Computed values

Crystal & Symmetry & System & Functional & Remark & Density of states within about 0.4 eV of the Fermi energy [states/eV per atom] & Spin polarization near the Fermi level [%] & Maximum atom-resolved spin moment [μB] \\
\hline
trigonal HfZrTi2Cr8 & P3m1 & fixed HfZrTi2W8 cell & r2SCAN+rVV10 & doubtful & 1.408 & -4.18 & 3.211 \\